[RPBE//rev-vdW-DF2] NH2NH adsorbed on Ru(10-11) (remark: the same calculation in rev-vdW-DF2 missed its lab check): E_f (vs. NH3(g), H2(g)) = 0.87 eV
[optB88-vdW//rev-vdW-DF2] cyclo[CCCH2CH2CHCHCHCH2] adsorbed on Rh(211) (remark: the same calculation in rev-vdW-DF2 missed its lab check): E_f (vs. CH4(g), H2(g)) = 6.14 eV
[r²SCAN] interstitial O in a-InGaZnO4 at a reduced density of 4.75 g/cm³, at a site where it rests at charge 0 as a peroxide ion, with O bonded to Ga at 1.90 Å, In at 2.28 Å, and O bonded to Zn at 2.15 Å, In at 2.25 Å, In at 2.26 Å, Fermi level at the conduction band minimum, against ½O2 (remark: a learned potential made the glass; not checked against measurements, and a related check on crystals missed; a single hole may be bound too weakly; one site in one model): formation energy in charge state -1 = -0.09 eV
[optB88-vdW//rev-vdW-DF2] AlF2* on Mo(110) (remark: the same calculation in rev-vdW-DF2 missed its lab check): formation energy referenced to solid Al and gas-phase HF and H2 = -4.21 eV
[r2SCAN+rVV10//rev-vdW-DF2] Si(CH3)(OH)* on W(110) (remark: the same calculation in rev-vdW-DF2 missed its lab check): formation energy ΔEf with respect to gaseous CH4, SiH4, H2O and H2 = -2.37 eV
[RPBE//rev-vdW-DF2] Al(acac) adsorbed on Ir(111), acac: acetylacetonate (remark: the same calculation in rev-vdW-DF2 missed its lab check): E_f (vs. Al(s), CH4(g), H2O(g), H2(g)) = 3.30 eV
[HSE] oxygen vacancy in amorphous indium–zinc oxide (In:Zn atomic ratio 2:1), mean over 3 sites with 2 In + 1 Zn around the O site, Fermi level at the conduction band minimum, against ½O2 (remark: a learned potential made the glass; not checked against measurements): formation energy in charge state +2 = 1.76 eV
[r²SCAN] oxygen interstitial in a-Ga2O3, at a site where it rests at charge 0 as a peroxide ion, with O bonded to Ga at 2.07 Å, Ga at 2.08 Å, and O bonded to Ga at 1.92 Å, Ga at 1.96 Å, Fermi level at the conduction band minimum, against ½O2 (remark: a learned potential made the glass; not checked against measurements, and a related check on crystals missed; a single hole may be bound too weakly; one site in one model): formation energy in charge state -1 = -0.37 eV
[rev-vdW-DF2] CCCHCHCHCHCO adsorbed on Cu(111) (remark: this method missed its lab check): formation energy E_f with respect to gaseous CH4, H2O and H2 = 10.72 eV